W in Im-3m, ordered alloy with Ru on 1 of 16 W sites, neutral W15Ru cell of symmetry Pm-3m, in tension along [100], other stresses relaxed
functional: r²SCAN
volume change (at 13.4% tensile strain): 4.4 %
volume change (at 15% tensile strain): 4.5 %
volume change (at 17.5% tensile strain): 4.3 %